Calculated properties

DFT (r2SCAN) run on C6 K2 N8 O1 (Fddd, #70) (remark: with most of the surface rearranged) finished: average surface energy γ_avg of the Wulff particle = 0.42 J/m^2, surface area fraction of the dominant form on the equilibrium crystal shape = 57 %, flatness of the equilibrium crystal shape = 1.26, elongation of the Wulff shape = 2.55, energy of formation of a 5 nm nanocrystal = -0.248 eV per atom
r2SCAN+rVV10 run on Cs1 N4 Zr3 (P6_3/mmc, #194) finished: average surface energy γ_avg of the Wulff particle = 0.64 J/m^2, surface area fraction of the dominant form on the equilibrium crystal shape = 72 %, flatness of the equilibrium crystal shape = 5.04, elongation of the Wulff shape = 1
DFT (r2SCAN) run on Ba2TiO4 (P21/c) finished: average surface energy γ_avg of the Wulff particle = 0.70 J/m^2, surface area fraction of the dominant form on the equilibrium crystal shape = 20 %, flatness of the equilibrium crystal shape = 1.02, elongation of the Wulff shape = 1.05, sphericity of the Wulff shape = 0.95, energy of formation of a 5 nm nanocrystal = -3.188 eV per atom
DFT (r2SCAN) run on La1 N2 Ti1 (P4/nmm, #129) finished: average surface energy γ_avg of the Wulff particle = 1.30 J/m^2, surface area fraction of the dominant form on the equilibrium crystal shape = 29 %, flatness of the equilibrium crystal shape = 1.12, elongation of the Wulff shape = 1, sphericity of the Wulff shape = 0.96, energy of formation of a 5 nm nanocrystal = -1.534 eV per atom
DFT (r2SCAN) run on Ac1 Hf2 N4 Nb1 (R-3m, #166) finished: average surface energy γ_avg of the Wulff particle = 1.14 J/m^2, flatness of the equilibrium crystal shape = 1.17, elongation of the Wulff shape = 1, sphericity of the Wulff shape = 0.87, energy of formation of a 5 nm nanocrystal = -1.396 eV per atom
r2SCAN+rVV10 run on HgSn13Se26 (R-3) finished: average surface energy γ_avg of the Wulff particle = 0.31 J/m^2, surface area fraction of the dominant form on the equilibrium crystal shape = 51 %, flatness of the equilibrium crystal shape = 2.69, elongation of the Wulff shape = 1, energy of formation of a 5 nm nanocrystal = -0.349 eV per atom
DFT (r2SCAN) run on Ba1 Cs2 Ga4 O32 Sb8 Zn4 (P-4, #81) (remark: with most of the surface rearranged) finished: average surface energy γ_avg of the Wulff particle = 0.48 J/m^2, surface area fraction of the dominant form on the equilibrium crystal shape = 86 %, flatness of the equilibrium crystal shape = 1, elongation of the Wulff shape = 3.28, sphericity of the Wulff shape = 0.71, energy of formation of a 5 nm nanocrystal = -1.721 eV per atom
DFT (r2SCAN) run on schafarzikite-type zinc antimonite finished: average surface energy γ_avg of the Wulff particle = 0.33 J/m^2, surface area fraction of the dominant form on the equilibrium crystal shape = 61 %, flatness of the equilibrium crystal shape = 1, elongation of the Wulff shape = 2.14, sphericity of the Wulff shape = 0.82, energy of formation of a 5 nm nanocrystal = -1.433 eV per atom
DFT (r2SCAN) run on F2 Hg3 S2 (I2_13, #199) (remark: with most of the surface rearranged) finished: average surface energy γ_avg of the Wulff particle = 0.35 J/m^2, surface area fraction of the dominant form on the equilibrium crystal shape = 85 %, flatness of the equilibrium crystal shape = 1, elongation of the Wulff shape = 1, sphericity of the Wulff shape = 0.93, energy of formation of a 5 nm nanocrystal = -0.848 eV per atom
DFT (r2SCAN) run on Al2 B2 Ba1 O7 (P2_1/m, #11) finished: average surface energy γ_avg of the Wulff particle = 0.45 J/m^2, surface area fraction of the dominant form on the equilibrium crystal shape = 49 %, flatness of the equilibrium crystal shape = 1.95, elongation of the Wulff shape = 1.92, sphericity of the Wulff shape = 0.71, energy of formation of a 5 nm nanocrystal = -2.962 eV per atom
r2SCAN+rVV10 run on Ca2MgCo2Si2 (I4/mmm) finished: average surface energy γ_avg of the Wulff particle = 1.21 J/m^2, surface area fraction of the dominant form on the equilibrium crystal shape = 32 %, flatness of the equilibrium crystal shape = 1.69, elongation of the Wulff shape = 1, sphericity of the Wulff shape = 0.91, energy of formation of a 5 nm nanocrystal = -0.240 eV per atom
DFT (r2SCAN) run on Al1 O4 V2 (Fd-3m, #227) finished: average surface energy γ_avg of the Wulff particle = 1.98 J/m^2, flatness of the equilibrium crystal shape = 1, elongation of the Wulff shape = 1, sphericity of the Wulff shape = 0.96, energy of formation of a 5 nm nanocrystal = -2.675 eV per atom